DFT results

Crystal, System, Theory, Remark, Result
"CH2 adsorbed on the hydroxylated (0001) surface of α-Al2O3, with 15.3 bridging OH groups per nm²", 0.73 intact molecules per nm², ωB97M-V//r2SCAN+rVV10, "not checked against measurements; at best metastable, as a reacted form is lower in r2SCAN+rVV10", "E_slab+ads − E_slab − E_ads,free -1.56 eV"
SiH4 on Si(111) terminated by one OH group per surface Si atom, 0.87 intact molecules per nm², RPA@PBEsol//r2SCAN+rVV10, not checked against measurements; an idealized termination, "E_slab+ads − E_slab − E_ads,free -0.14 eV"
Al(CH3)3 adsorbed on Mo(110), -, rev-vdW-DF2, "this method missed its lab check; some starts fell apart, so it may be short-lived", "chemisorption or physisorption energy (negative if bound) -1.86 eV; formation energy with Al(s), CH4(g) and H2(g) as reference states 0.15 eV"
Hf(MeCp)2Me(OMe) adsorbed on amorphous SiO2 with 2.1 OSiMe3 and 2.1 OH per nm², 0.69 intact molecules per nm², rev-vdW-DF2//r2SCAN+rVV10, "not checked against measurements; one small patch, and a learned potential made the glass; the surface is metastable, as it has a lower form", "E_slab+ads − E_slab − E_ads,free -0.93 eV"
SiH2Cl2 over a complete fcc-hollow H adlayer on Ru(0001), 0.99 intact molecules per nm², vdW-DF2, not checked against measurements, "E_slab+ads − E_slab − E_ads,free -0.32 eV"
SiCl3OC(CH3)(CHC(CH3)(O)) adsorbed on Si-terminated MnP-type RhSi(011) (axes b < a < c), -, r2SCAN+rVV10//rev-vdW-DF2, "the same calculation in rev-vdW-DF2 missed its lab check; a lower, chelated state may have been missed", "chemisorption or physisorption energy (negative if bound) -2.40 eV; formation energy relative to CH4(g), H2O(g), SiH4(g), HCl(g) and H2(g) 0.63 eV"
ClF3/Ge(100)-(2×1)-H (one H bonded to each dimer atom), 0.78 intact molecules per nm², RPBE-D3//r2SCAN+rVV10, "not checked against measurements; at best metastable, as a reacted form is lower in r2SCAN+rVV10", "E_slab+ads − E_slab − E_ads,free -0.58 eV"
"EtOH adsorbed on fluorinated monoclinic HfO2(001), with 7.6 bridging F per nm²", 0.95 intact molecules per nm², r2SCAN+rVV10, "not checked against measurements; one of several forms of this termination; the surface is metastable, as it has a lower form", "E_slab+ads − E_slab − E_ads,free -1.60 eV"
CH2CHCCH on Cu(111), -, optB88-vdW//rev-vdW-DF2, the same calculation in rev-vdW-DF2 missed its lab check, chemisorption or physisorption energy (negative if bound) -1.33 eV; formation energy relative to CH4(g) and H2(g) 5.47 eV
AlMe2(OiPr) adsorbed on bare monoclinic ZrO2(-111), "coverage 0.75 per nm², intact", HSE06-D3//r2SCAN+rVV10, "not checked against measurements; counts from the monomer, though the vapour can be largely dimers", "E_slab+ads − E_slab − E_ads,free -3.60 eV"